Simulation summary

## Ti4VGa3 (I4/mmm), Al substituting for Ga (8-fold site), 1 in 12
HSE06 results
remark: doubtful: it includes the strain energy of another functional's geometry
energy of substitution: 0.13 eV

## Ga3 Mg2 Pd2, thin (001)-oriented layer, about 12 Å thick (on the ordered crystal's own axes)
PBEsol results
density of states N(E) averaged over approximately E$_{F}$ ± 0.2 eV: 0.359 states/eV per atom